Computed values

Q: What does r2SCAN+rVV10 give for the reaction O-[C3H9Si]* + MoCl5 → O-MoCl4* + [C3H9Si]Cl at a full inhibitor layer of (dimethylamino)trimethylsilane (bound by SiMe3(NMe2) + H* → SiC3H9* + C2H7N; 0.7 per nm²) on methylated a-SiO₂ slab modeling SiOCH, bearing 2.8 Si-CH₃ groups and 1.4 OH groups per nm² (cell footprint 1.45 nm²) (remark: not checked against measurements; one patch of a glass that a learned potential made; the slab may have a lower form)?
A: The ETS relative to the separated reactants is 1.35 eV, the reaction barrier from the adsorbed state is 1.90 eV, the adsorbed-product state energy with respect to the isolated reactants is -0.60 eV and the ΔE_rxn (separated reactants → separated products) is -0.10 eV.

Task: estimate the HSE06-D3(BJ)//r2SCAN+rVV10 result for the reaction [C5HF6O2]* + Mo(CO)6 → [C5HF6O2]Mo(CO)5* + CO at a full inhibitor layer of hexafluoroacetylacetone (enol) (bound by Hhfac + NH2* → C5HO2F6* + NH3; 1.7 per nm²), less one molecule per cell, on a-Si₃N₄ with 4.3 NH₂/nm² and 4.3 NH/nm² (cell footprint 1.16 nm²) (remark: not checked against measurements; its edge-sharing tetrahedra may be unusually reactive; one patch of a glass that a learned potential made; the slab has a lower form).
Answer: ETS relative to the separated reactants 0.77 eV, reaction barrier from the adsorbed state 1.50 eV, adsorbed-product state energy with respect to the isolated reactants 0.29 eV and ΔE_rxn (separated reactants → separated products) 0.53 eV

Q: What does optB88-vdW//r2SCAN+rVV10 give for the reaction HfCp(NMe2)3 → C11H22HfN3* + H* (by C-H scission; HfCp(NMe2)3 = (cyclopentadienyl)tris(dimethylamido)hafnium) at a full inhibitor layer of methanethiol (bound by MeSH → CH3S* + ½ H2; 8.1 per nm²) on bare tungsten(110) (cell footprint 1.48 nm²) (remark: not checked against measurements)?
A: The ETS relative to the separated reactants is 2.99 eV, the reaction barrier from the adsorbed state is 3.89 eV and the ΔETS = ETS(with inhibitor) − ETS(without inhibitor), best site on each surface is 5.51 eV.

Q: What does rev-vdW-DF2//r2SCAN+rVV10 give for the reaction [C5H7O2]* + HfCl4 → Cl* + [C5H7O2]HfCl3* at a full inhibitor layer of acetylacetone (enol) (bound by Hacac → C5H7O2* + ½ H2; 2.7 per nm²) on bare Co(0001) (1.47 nm² cell) (remark: not checked against measurements; from a constrained structure, not a true saddle)?
A: The ETS relative to the separated reactants is -0.64 eV.

Q: What does optB88-vdW//r2SCAN+rVV10 give for the reaction [C6H6N]* + Ru(tmm)(CO)3 → [C6H6N]Ru(tmm)(CO)2* + CO (Ru(tmm)(CO)3 = tricarbonyl(trimethylenemethane)ruthenium) at a full inhibitor layer of aniline (bound by aniline + OH* → C6H6N* + H2O; 3.8 per nm²), less one molecule per cell, on amorphous RuO₂ film on Ru(0001) bearing 3.8 OH/nm² (model of the native oxide on Ru) (cell footprint 1.57 nm²) (remark: not checked against measurements; a spectator ligand has slipped on or left its metal; from a constrained structure, not a true saddle; its electronic state is in doubt; one patch of a glass that a learned potential made; the true top may be higher)?
A: The ETS relative to the separated reactants is 1.60 eV and the reaction barrier from the adsorbed state is 2.74 eV.

Task: estimate the r2SCAN+rVV10 result for the reaction MoOF4 → MoF4* + O* on bare ruthenium(0001) (cell footprint 1.01 nm²) (remark: this method missed its lab check on barriers; a lower path may exist; a structure isn't fully relaxed; an unconfirmed saddle).
Answer: ETS relative to the separated reactants -2.07 eV

Task: estimate the r2SCAN+rVV10 result for the reaction Ru(EtCp)2 → Ru(EtCp)* + EtCp* (Ru(EtCp)2 = bis(ethylcyclopentadienyl)ruthenium) on bare amorphous Al2O3 (1.11 nm² cell) (remark: this method missed its lab check on barriers; one patch of a glass that a learned potential made; the saddle covers only part of the step).
Answer: ETS relative to the separated reactants 0.62 eV

Task: estimate the r2SCAN+rVV10 result for the reaction Ru(tmm)(CO)3 → Ru(tmm)(CO)2* + CO (Ru(tmm)(CO)3 = tricarbonyl(trimethylenemethane)ruthenium) at a full inhibitor layer of bis(dimethylamino)dimethylsilane (bound by SiMe2(NMe2)2 + H* → SiC4H12N* + C2H7N; 1.7 per nm²) on amorphous HfO₂ surface with an OH density of 6.7 nm⁻² (cell footprint 1.19 nm²) (remark: not checked against measurements; one patch of a glass that a learned potential made).
Answer: ETS relative to the separated reactants 1.48 eV, reaction barrier from the adsorbed state 2.02 eV, ΔETS = ETS(with inhibitor) − ETS(without inhibitor), best site on each surface 0.77 eV, adsorbed-product state energy with respect to the isolated reactants 1.36 eV and ΔE_rxn (separated reactants → separated products) 1.53 eV